Simulation summary

bare Cu(111) slab, Mo atom (bonded to O and 4 Cl, and to Cu of the surface) of intact adsorbed MoOCl4, adsorption density 1.14 nm⁻² / r²SCAN on r²SCAN+rVV10 geometries (remark: at best metastable, as a reacted form is lower) / net Bader charge of the molybdenum atom in the ground state: 1.91 e / Bader charge of Mo with the core hole (hole charge included): 1.60 e / core-hole-induced increase in the adsorbate's Bader electron count (overestimates CT): 0.97
wurtzite indium nitride (P63mc), substitutional C impurity at the In site / DFT-r2SCAN / d_min(C–N), q = +1: 1.41 Å / distance of the C atom from the lattice site, charge +1: 0.65 Å
SiH2Br + Br⁻ channel of DEA to gaseous SiH2Br2 / r²SCAN-D4//ωB97X-D3(BJ) (remark: not checked against measurements) / thermodynamic energy threshold E_thr at 0 K: 0.52 eV
clean NiAl(110), surface Al atom (bonded to 6 Ni and 4 Al, and to O of the adsorbate; 0.1 Å above the adsorbate-free surface's top heavy atom; one of 2 alike) beside adsorbed atomic O, adsorption density 1.08 nm⁻² / PBEsol ΔSCF on r²SCAN+rVV10 geometries (remark: its lab check passed, but had no case like this; its calibration, in a metal, may not carry over) / Al 2p3/2 core-level binding energy relative to E_F (calibrated against one experimental peak): 72.76 eV